DFT results

Task: estimate the HSE06 result for Cl on Si's site in diamond cubic Si (Fd-3m) (charge 0, spin 1/2, about C1 symmetry, nucleus: Si with 4 Si at 2.35 to 2.36 Å, 6.81 Å from the atom with the most spin) (remark: may be spin-contaminated; rough, as it's sensitive to the k-mesh; the isotropic part lacks core polarization).
Answer: smallest-magnitude principal value of the ²⁹Si hyperfine tensor 36.3 MHz, ²⁹Si hyperfine parameter A2 (principal values ordered by magnitude) 38.6 MHz and largest-magnitude principal component of A(²⁹Si) 45.2 MHz

Task: estimate the HSE06 result for a vanadium dopant on a Si site next to a P dopant on a Si site in 4H-SiC (4H polytype, charge +1, spin 1/2, on the quasi-cubic site of Si and the quasi-cubic site of Si, about C1 symmetry, nucleus: Si with 4 C at 1.88 to 1.90 Å, 3.13 Å from the atom with the most spin, mean of 2 alike) (remark: the isotropic part lacks core polarization).
Answer: smallest-magnitude principal value of the ²⁹Si hyperfine tensor -17.6 MHz, ²⁹Si hyperfine parameter A2 (principal values ordered by magnitude) -18.0 MHz and largest-magnitude principal component of A(²⁹Si) -21.1 MHz